## Ta6VOs in I4/mmm, no. 139
DFT-r2SCAN results
saturation magnetization: 0.094 T
degree of spin polarisation at the Fermi energy: -21 %